With DFT (r2SCAN), we obtain for the recoil ejection of F from the surface of rearranged form of fluorinated wurtzite ZnO(10-10), with F (kick along the outward normal to the F atom, which has 3 F-Zn bonds to the surface and lies 1.93 Å below the highest atom, 1.34 nm² cell at 0 K) a mean length of its F-Zn bonds to the surface before the kick of 2.07 Å, a Bader effective charge of the struck fluorine atom before momentum transfer of -0.78 e and a mean Bader charge ⟨q_Zn⟩ of its bonding partners before the recoil of 1.35 e.